DFT results

1. ordered Al₀.₅Ga₀.₅NbO₄ in Cm, #8, -0.5% uniaxial deformation along [001]: r²SCAN (remark: doubtful) CBM effective mass 1.48 mₑ
2. FePt₅ in Cmmm, #65, in the ferromagnetic phase: LDA (remark: doubtful: it includes the strain energy of another functional's geometry) ΔE_f -0.12 eV/atom
3. W₂RuCo₅ in Amm2, #38, +1.5% uniaxial deformation along [010]: r²SCAN+rVV10 electronic DOS in a window of about ±0.2 eV centered on the Fermi energy 0.858 states/eV per atom
4. MnV₅Cr₂ in I4/mmm, #139: GGA-PBEsol (remark: doubtful) Voigt–Reuss–Hill shear modulus 55.90 GPa, Poisson's ratio from the Hill-averaged bulk and shear moduli 0.389